Calculated properties

Q: What does DFT-PBEsol give for Zn2Hg2Se3Te (#6)?
A: The mean distance from the Zn site to its 4 nearest neighbours is 2.530 Å.

Task: estimate the DFT-PBE result for ZnSnSi2O7 (#5).
Answer: mean distance from the Zn site to its 4 nearest neighbours 2.080 Å

Task: estimate the DFT (LDA) result for Zn2HgS2Se (#8).
Answer: mean distance from the Zn site to its 4 nearest neighbours 2.341 Å